Computed values

Task: estimate the r2SCAN result for MoCr2C [Cmcm].
Answer: Bader volume averaged over Mo sites 13.7 Å3, Bader volume averaged over Cr sites 9.5 Å3 and Bader volume averaged over C sites 9.2 Å3

Q: What does r2SCAN+rVV10 give for Cd₃NaRbS₄ [No. 8]?
A: The Bader volume averaged over Rb sites is 28.8 Å3, the Bader volume averaged over Na sites is 10.0 Å3, the Bader volume averaged over Cd sites is 21.3 Å3 and the Bader volume averaged over S sites is 33.5 Å3.